Computed values

crystal, symmetry, case, functional, remark, isotropic ³⁵Cl hyperfine coupling a [MHz], axial ³⁵Cl hyperfine coupling b (A∥ = a + 2b) [MHz]
diamond cubic Si, "Fd-3m, cubic", "complex of Cl at an interstitial site and a S substitutional (Cl_i–S_Si), charge 0, spin 1/2, about Cs symmetry, nucleus: Cl with 1 Si at 2.09 Å, part of the defect, 2.76 Å from the atom with the most spin", r2SCAN on HSE06 geometries, the isotropic part lacks core polarization; in a test radical the isotropic part was over 25% off the all-electron value, 82.5, -2.11